pristine (100) facet of Cu, ordered monolayer of the phosphonic acid C18H39O3P (R-PO(OH)2 → RPO3* + H2, R = octadecyl), coverage 5.26 molecules nm⁻², 2 per surface cell
functional: optB88-vdW on rev-vdW-DF2 geometries
remark: not checked against measurements; noisy by about 0.05 eV
work function of the bare surface: 4.83 eV

pristine (110) facet of W, ordered monolayer of the carboxylic acid C7H6O2 (R-COOH → RCOO* + ½ H2, R = phenyl), coverage 4.72 molecules nm⁻², 2 per surface cell
functional: optB88-vdW on rev-vdW-DF2 geometries
remark: not checked against measurements; noisy by about 0.05 eV
work function of the bare surface: 5.05 eV

pristine (0001) facet of Co, ordered monolayer of the thiol C12H23F3S (R-SH → RS* + ½ H2, R = 12,12,12-trifluorododecyl), coverage 3.17 molecules nm⁻², 1 per surface cell
functional: optB88-vdW on rev-vdW-DF2 geometries
remark: not checked against measurements; noisy by about 0.05 eV
work function of the bare surface: 5.24 eV

pristine (110) facet of Mo, ordered monolayer of the carboxylic acid C12H24O3 (R-COOH → RCOO* + ½ H2, R = 11-hydroxyundecyl), coverage 4.09 molecules nm⁻², 2 per surface cell
functional: rev-vdW-DF2
remark: not checked against measurements
work function of the bare surface: 4.84 eV